First-principles data

r2SCAN predicts that Mo₆TiSe₈ (P1̄) has a volume of 20.8 Å³ per atom.
r2SCAN predicts that the (331) surface of LiMgAs (F-43m) has a surface energy of 0.73 J/m².
r²SCAN+rVV10 predicts that Bi₂InCdBa (P6₃/mmc) has a shear modulus of 17 GPa and a Young's modulus of 43 GPa.
r2SCAN predicts that a (2 0 1̄)-oriented Au₃PdTi surface (Cm) has a surface energy of 1.63 J/m².
r2SCAN predicts that Ca₄SiO₂ (Pnma) has an energy of formation of -1.83 eV per atom.
r2SCAN gives a (0001)-oriented Zr₃O surface (P6₃/mmc) a surface energy of 1.12 J/m².
r2SCAN gives Al₂Mn₅K₃Ge₂O₁₈ (P1) a shear modulus of 36 GPa and a Young's modulus of 93 GPa.
r2SCAN predicts that mLd-type Al₂Mg₂O₅ has a density of 3.80 g/cm³, an energy above competing phases of 98 meV/atom and a cohesive energy of 5.85 eV/atom.
HSE06 predicts that ZnPdF6 (R-3) has a calculated band gap of 3.87 eV.
r2SCAN gives the (10-10) surface of ThSe2 (P-62m) an ionization potential of 6.39 eV.
PBEsol+DMFT at 600 K with a fixed double counting, paramagnetic gives Co2CrGe (Fm-3m) (double counting: fixed, bands: pbesol, kelvin: 600) a paramagnet's gap by DMFT of 0.0 eV, a lasting local moment by DMFT of 2.90 μB and an instantaneous local moment by DMFT of 3.27 μB.
r2SCAN predicts that Ca₃AsP (Pnma) has a shear modulus of 28 GPa and a Young's modulus of 71 GPa.
r2SCAN predicts that NiSi₃ (R3̄m) has an energy of formation of -0.21 eV per atom.
r2SCAN predicts that Fe₈S₇Cl (P4mm) (remark: the magnetic order is undecided) has a net moment of 0.03 μB per atom.
r²SCAN+rVV10 gives Bi₈Rh₇Ti₉ (F4̄3m) (remark: the magnetic order is undecided) a net moment of 0.21 μB per atom.
r2SCAN gives PbPdNd₂ (Pnma) a volume of 28.3 Å³ per atom.